Computed values

When N_{S} in zinc-blende BeS is calculated with r²SCAN, against HSE06's band edges, the acceptor ionization energy is 0.33 eV and the deepest defect level measured from the nearest band edge is 0.33 eV.
When Ti4ON3 in Pm-3m, no. 221 is calculated with r²SCAN, the mean atomic volume is 9.5 A^3/atom.
We ran TASK on wolframite-type NbScO4 in P2/c, no. 13 and found that its calculated smallest vertical gap minus fundamental gap at the TASK level is 0.06 eV.
We ran r²SCAN on NbLa6O12 in R-3, no. 148 and found that its enthalpy of formation is -3.48 eV atom⁻¹.
We ran r²SCAN on Sn4AuRh2(0001) surface in R-3m, no. 166 and found that its surface energy σ is 0.86 J/m^2.
We ran r²SCAN+rVV10 on BiK2RbSe3 in P213, no. 198 and found that its magnetization M is 0.00 Bohr magnetons per atom.
When Ge7Si9 in P1, no. 1 is calculated with r²SCAN+rVV10, the calculated electronic band gap is 0.69 eV.
We ran G0W0@r²SCAN (with r²SCAN's spin-orbit coupling added) on Zn2TeI3 in P21/c, no. 14 and found that its calculated G0W0+SOC direct band gap is 3.28 eV and its calculated G₀W₀+SOC gap difference E_g(direct) − E_g(fundamental) is 0.02 eV.
When Cr2MnO8 in P-3, no. 147 is calculated with r²SCAN+rVV10, the bulk modulus K is 31 GPa.
When Ti3GeO8 in Cmmm, no. 65 is calculated with the study of doping limits (r²SCAN, against HSE06's band edges), the p-type doping limit relative to the valence band maximum is 1.26 eV and the E_C − E_F at the n-type doping limit is -0.03 eV.
When CoGe2(111) surface in Cmce, no. 64 (NM calculation) is calculated with PBEsol, the surface energy σ is 1.30 J/m^2.
We ran r²SCAN on MnCu4Te4(112) surface in I-42m, no. 121 and found that its surface energy σ is 0.28 J/m^2.